DFT results

1. tetragonal In₅Rh₄Ir [P4/mmm]: PBEsol calculated band gap 0.00 eV
2. CsSbF4 [C2], (100) surface, 15.1 Å film: HSE06 calculated band gap 5.71 eV
3. layered perovskite NiK₂F₄ (001), 13.0 Å thick layer: HSE06 (remark: not the ground state) calculated band gap 5.38 eV
4. tetragonal NiPt₂Co₂Fe₅ (110) [P4mm], 7.6 Å thick layer: HSE06 calculated band gap 0.00 eV
5. rhombohedral Zn₂CdMg₂Se₅ [R3m]: HSE06 calculated band gap 2.15 eV
6. cubic ThCs₂Cl₆ (111) [Fm3̄m], 18.5 Å thick layer: PBEsol calculated band gap 4.91 eV
7. HgCd₂Te₃, film with its surfaces parallel to the (100) planes, film thickness ca. 14 Å, Miller–Bravais indices {11-20} in the underlying hexagonal lattice: PBEsol calculated band gap 0.98 eV
8. cubic NaFr₂AsBr₆ (110) [Fm3̄m], 15.6 Å thick layer: HSE06 calculated band gap 3.42 eV
9. ScPtNiGa [P63mc], (11-20) surface, 10.4 Å film: PBEsol calculated band gap 0.00 eV
10. RbNa2AsCl6 [R-3]: AM05 calculated band gap 3.72 eV
11. La3RhSe2 [I4/mmm]: HSEsol calculated band gap 0.00 eV
12. tetragonal AuMg₂BaSi (100) [I4mm], 4.5 Å thick layer: rMS-RPBEl calculated band gap 0.00 eV
13. orthorhombic ScSbTe [Pnma]: HSEsol calculated band gap 0.28 eV
14. Zn₄Cu₂Y₃, film with its surfaces parallel to the (001) planes, ≈8-Å-thick layer with the outermost Y substituted by Lu, indices in the ordered crystal's lattice basis: PBEsol calculated band gap 0.00 eV
15. orthorhombic Pt₆Mg₅Ca (010) [Cmmm], 12.7 Å thick layer: HSE06 calculated band gap 0.00 eV
16. orthorhombic HgCd₂S₂Se (010) [Imm2], 6.3 Å thick layer: HSEsol calculated band gap 2.00 eV
17. InB2P2As [P3m1], (11-20) surface, 7.0 Å film: HSE06 calculated band gap 1.10 eV
18. Mg3YZn3 [P63/m], (0001) surface, 9.1 Å film: r²SCAN+D3(BJ)-ATM calculated band gap 0.00 eV
19. La4CoCl5 [C2/m], (010) surface, 8.7 Å film: HSE06 calculated band gap 0.55 eV
20. monoclinic Ni₃Te₂Se₄ [C2/m]: HSEsol calculated band gap 0.00 eV
21. tetragonal Pd₁₂Hf₂TiSc [I4/mmm]: HSE06 calculated band gap 0.00 eV
22. monoclinic Al₈Cu₂Co (001) [C2/m], 5.0 Å thick layer: HSE06 calculated band gap 0.00 eV
23. hexagonal GaRuHf (101̄0) [P6̄2m], 12.1 Å thick layer: TASK calculated band gap 0.00 eV
24. rock salt AmP (110), 10.0 Å thick layer: PBEsol+D4 calculated band gap 0.00 eV